Computed values

Crystal  Symmetry  Theory  L*  Redness (a*)  CIE b*  Chroma (C*$_{ab}$)
intermetallic MgPd$_6$Cu$_5$  Immm  DFT-r2SCAN  83  0.00  5  5